| compound | symmetry | case | functional | result | experimental value |
|---|---|---|---|---|---|
| Sn | No. 194 | - | PBEsol | crystallographic density D<sub>x</sub> 5.694 g/cm^3; average nearest-neighbor distance 2.818 angstrom; lattice parameter along the a axis 4.606 angstrom; lattice parameter c 15.07 angstrom; minimum distance from Sn to any other atom 2.816 angstrom | Sn (white, tetragonal, I41/amd): density = 7.31 g/cm³ (298 K) |
| ZrHf<sub>2</sub>C<sub>2</sub>N | No. 156 | - | LDA | D(E) averaged from about 0.2 eV below to about 0.2 eV above E<sub>F</sub> 0.170 states/eV per atom | - |
| MgZnO2 | Pmc21 | +2% uniaxial strain along [100], other dimensions held | PET-OMat-S+D3(BJ) (machine-learned potential) | lowest Γ-point phonon frequency excluding acoustic modes (imaginary reported as negative) 100.4 cm-1 | - |
| Co2P | Fm-3m | - | PBE | D(E) averaged from about 0.2 eV below to about 0.2 eV above E<sub>F</sub> 0.505 states/eV per atom; average Fermi velocity 5.040 10⁵ m/s | - |